Simulation summary

At the PBEsol+DMFT level, a sheet of MoTlOI4 (space group C2) (3 layers) (remark: not the ground state) shows a maximum long-time d-shell magnetic moment in the paramagnetic phase of 0.932 Bohr magnetons and a max. instantaneous d moment of 1.796 Bohr magnetons.
According to DD-RSH-CAM, In substituting for Zr in ZrO2 (space group Pca21) (1 in 8) has a total spin magnetic moment of the cell of 1 Bohr magnetons.